Simulation summary

* GaIn2As3 [#44]: DFT-LDA ΔHf -0.24 eV atom⁻¹